hybrid DFT (HSE06) run on a Ge vacancy near the interface of SiO2 on Ge(001), 7.7 Å into the Ge from interface 1, at a site bonded to 4 Ge (remark: one site in one model; this method missed its lab check) finished: isotropic HFCC (73Ge) of the atom with the largest spin population, charge state -3 = -173.8 MHz